Computed values

[r2SCAN+rVV10] F_Se defect in a free-standing 1T-ZrSe2 monolayer (remark: depends on the cell's size; not checked against measurements): uncharged-defect formation energy (μ from F2 gas and solid Se) = -2.55 eV